| formula | method | remark | self-interstitial formation energy E$_{f}$^SIA of Ti [eV] |
|---|---|---|---|
| self-diffusion along the symmetric tilt grain boundary of hcp Ti (boundary plane (11$\bar{2}$1), tilt axis [1$\bar{1}$00]) | RPBE | the same calculation in r2SCAN missed its lab check; not relaxed in its magnetic state | 1.91 |